Calculated properties

When AgCu$_{3}$Cr$_{8}$Se$_{16}$ (space group R3m) is calculated with r2SCAN meta-GGA, the partial DOS of Ag 4d states at E$_{F}$ per eV and Ag atom is 0.17, the partial DOS of Cu 3d states at E$_{F}$ per eV and Cu atom is 0.35, the partial DOS of Cr 3d states at E$_{F}$ per eV and Cr atom is 0.21 and the partial DOS of Se 4p states at E$_{F}$ per eV and Se atom is 0.38. When CeOsGe3 (space group I4mm) is calculated with r2SCAN meta-GGA, the bulk resistivity times mean free path along the axis where the product is largest is 26.5 ×10⁻¹⁶ Ω m².